Simulation summary

Compound & Case & Method & Remark & Number of broken bonds remaining in the slab \\
\hline
restructured form of amorphous Al2O3 with F & one impact of a neutral 25 eV Ar atom, incident along the surface normal, impact point 0.1 Å from the centre of the widest gap among the topmost atoms, path 0.39 Å from Al at 1.4 Å below the top and 1.55 Å from O at 0.9 Å below the top, substrate at 0 K & r2SCAN molecular dynamics & not checked against measurements; one trajectory, not a mean; a learned potential made the glass & 0.00 \\